Compound	Space group	System	Theory	Remark	Result
monoclinic AuCuAgI2Br2	C2, monoclinic	1 + 1 superlattice	PBEsol+D3(BJ)	-	N(E) within ~0.4 eV of EF 0.823 states/eV per atom
B2 AlPd	-	-	rev-vdW-DF2	-	volume per atom 14 Å3/atom
tetragonal IrFe3Hf4	P4/mmm, tetragonal	-	HSE06 hybrid DFT	-	net magnetic moment μ 0.6 Bohr magnetons per atom
tetragonal MgCaCs2Sb2	P-4m2, tetragonal	-	r2SCAN meta-GGA	-	elastic constant C33 27.80 GPa; elastic constant C44 6.19 GPa; Hill-averaged Poisson ratio 0.273; longitudinal sound velocity vl (polycrystalline) 2.895 km/s; vt (polycrystal) 1.618 km/s; Debye temperature ΘD from the average sound velocity 156.6 K
VZnAlGa	I-4m2	3 + 3 superlattice	GGA-PBEsol	-	N(E) within ~0.4 eV of EF 0.575 states/eV per atom
tetragonal Zr2CN	P4/mmm, tetragonal	1 + 1 superlattice	HSE03	-	calculated bandgap energy 0.0 eV
rhombohedral Ti3Hf3Te4Se2	R32, rhombohedral	2 + 2 superlattice	optB88-vdW	doubtful: it includes the strain energy of another functional's geometry	heat of formation -0.7 eV/atom
MnNi2Pd2Cu3	P4mm	1 + 1 superlattice	DFT-LDA	-	heat of formation 0.0 eV/atom
tetragonal Al3PtCo2	P4/mmm, tetragonal	-	SevenNet-0 (machine-learned potential)	doubtful: it relaxed to a cell whose proportions differ from the given one's by over 8%	heat of formation -0.8 eV/atom
monoclinic NiPdFe3Mn	Pm, monoclinic	-	GGA-PBEsol	doubtful	average distance from Mn to its 12 nearest neighbors 2.528 Å
monoclinic RuSiTe4	P21/c, monoclinic	1 + 1 superlattice	GGA-PBEsol	-	N(E) within ~0.4 eV of EF 0.439 states/eV per atom
monoclinic Ni2PtCuCo2Si6	Pc, monoclinic	2 + 2 superlattice	r2SCAN meta-GGA	-	volume per atom 13 Å3/atom
rhombohedral WB2	R-3m, rhombohedral	-	r²SCAN+rVV10	-	N(E) within ~0.4 eV of EF 0.266 states/eV per atom
cubic AlCoRhMn	F-43m, cubic	-	r2SCAN meta-GGA	-	volume per atom 13 Å3/atom
monoclinic KCsCAs2	C2/m, monoclinic	4 + 4 superlattice	GGA-PBEsol	doubtful	hole effective mass (harmonic mean over directions) 1.069 m0
Zn2SnPbPBi2Sb	P1	1 + 1 superlattice	GGA-PBEsol	-	heat of formation 0.1 eV/atom